Computed values

## CdZnS2 in P3m1, (11-20) surface, 6.0 Å film
HSE06@PBE results
VBM depth below vacuum: 6.86 eV

## HfZrO4 in Cmmm, (010) surface, 13.8 Å film
PBE results
VBM depth below vacuum: 7.32 eV

## B1 P1, (110)-oriented slab, ≈10-Å-thick layer
WC results
VBM depth below vacuum: 5.57 eV

## wurtzite ZnSe in P63mc, #186, (10-10) facet, thickness t = 6.9 Å
PBE+D3(BJ) results
VBM depth below vacuum: 5.71 eV
experiment: ZnSe (F-43m): ionisation energy = 6.7 eV (approximate value)

## In1 Sb1 Te3, 2D sheet
PBEsol results
remark: doubtful
VBM depth below vacuum: 4.84 eV

## Ge1 O4 Ti1 in P-421m, #113, (001) facet, thickness t = 5.9 Å
PBE results
VBM depth below vacuum: 7.72 eV

## Be1 O2 Zn1 in P3m1, #156, (11-20) facet, thickness t = 4.5 Å
optB86b-vdW results
VBM depth below vacuum: 6.39 eV

## wurtzite InP, (10-10) facet, thickness t = 14.3 Å
PBE+D3 results
VBM depth below vacuum: 5.01 eV
experiment: InP (F-43m): ionisation energy = 5.7 eV (photoemission threshold)

## Bi1 Na1 Te2 in R-3m, #166, (11-20) facet, thickness t = 4.5 Å
PBE results
VBM depth below vacuum: 4.82 eV

## HfGeTe4 in Cmc21, (110) surface, 11.5 Å film
HSE06@PBE results
VBM depth below vacuum: 5.03 eV

## W2MoS4Se2, neutral S vacancy (site 2 of 4) in a sheet, 27-atom cell
PBE results
remark: doubtful
VBM depth below vacuum: 5.77 eV

## Br1 Cl1 N2 Zr2 in R3m, #160, 2D sheet, number of layers: 3
LDA results
remark: doubtful
VBM depth below vacuum: 6.84 eV